Computed values

According to r²SCAN+rVV10, a free-standing (011) film of 8 cation layers cut from polar orthorhombic (Pca21) ZrO2 (polar axis c, with 4 H2O taken up on each face and 1 × (H⁺ taken off on the positive face and H⁺ added on the negative face) per 38 Å² cell) (remark: not checked against measurements; some molecules are loosely bound and turn easily; sensitive to the arrangement of H; the k-mesh can miss a band edge) has an electron affinity (polarization's negative face) of 1.28 eV.

According to one-shot HSE06 on r²SCAN+rVV10 orbitals and geometries, a free-standing (-111) film of 3 cation layers cut from monoclinic (P21/c) Hf0.5Zr0.5O2 (Hf and Zr in alternate planes, with 4 × (O replaced by 2 F) on each face per 44 Å² cell) (remark: not checked against measurements; the k-mesh can miss a band edge) has an electron affinity (from the bulk band edge, face with the higher vacuum level) of 4.87 eV and an electron affinity (from the bulk band edge, face with the lower vacuum level) of 4.83 eV.